{"formula": "LaY2ScO6", "sg": "#156", "xc": "LDA (VWN)", "remark": "doubtful", "hole mass (harmonic mean over directions) [m_e]": 1.476}
{"formula": "CoCu2Al", "sg": "#166", "xc": "GGA-PBEsol", "net moment [μB/atom]": 0.40}